| formula | symmetry | functional | result |
|---|---|---|---|
| GaAl2As3 | Cmc21, No. 36 | r2SCAN+D3(BJ)-ATM | mean atomic volume 22.6 Å³/atom |
| MgAs2P2 | P21/c, No. 14 | AM05 | enthalpy of formation -0.22 eV atom⁻¹ |